Simulation summary

| compound | symmetry | case | theory | result | experiment |
|---|---|---|---|---|---|
| V₅Ba₂O₉ | P4/mmm | point defect P_O (site 4 of 4), sublattice concentration 1/18 | PBEsol | DOS near E_F (about ±0.4 eV) 0.415 states/eV per atom | - |
| In₉Sc₂Ca | P4/mmm | - | HSE06 | DOS near E_F (about ±0.4 eV) 0.402 states/eV per atom | - |
| Sn₃Au₂Pd | R-3c | point defect Ga_Sn, Ga doping level: 16.7% | AM05 | DOS near E_F (about ±0.4 eV) 0.366 states/eV per atom | - |
| AuAg6In2 | C2/m | neutral Ag-on-In antisite, 36-atom cell | SOGGA | DOS near E_F (about ±0.4 eV) 0.286 states/eV per atom | - |
| NiPdGe | P4/nmm | - | LDA | DOS near E_F (about ±0.4 eV) 0.236 states/eV per atom | - |
| RhIr₂Cr | P4/mmm | - | AM05 | DOS near E_F (about ±0.4 eV) 0.853 states/eV per atom; spin polarization ratio near the Fermi energy 37.51 %; maximum spin magnetic moment on a single atom 1.691 μB | - |
| NbHf₃CN₂ | Imm2 | neutral point defect Vac_Nb, 35-atom supercell | HSE06 | DOS near E_F (about ±0.4 eV) 0.365 states/eV per atom | - |
| RhBi2 | P-1 | neutral Rh vacancy (site 2 of 2), 24-atom cell | HSE06 | DOS near E_F (about ±0.4 eV) 0.290 states/eV per atom | - |
| D019 GaFe₃ | - | - | PBEsol | DOS near E_F (about ±0.4 eV) 0.828 states/eV per atom; spin polarization ratio near the Fermi energy -1.27 %; maximum spin magnetic moment on a single atom 2.166 μB | GaFe3 (Fm-3m): ordered moment 1.5 μB (for Fe, 298 K, site A) |
| Sn₃Ni₁₀ | P6₃/m | - | HSE06 | DOS near E_F (about ±0.4 eV) 0.625 states/eV per atom | - |
| YB6 | Pm-3m | - | SCAN | DOS near E_F (about ±0.4 eV) 0.121 states/eV per atom | - |
| Pt₂CaB₂C | I4/mmm | - | r²SCAN | DOS near E_F (about ±0.4 eV) 0.155 states/eV per atom | - |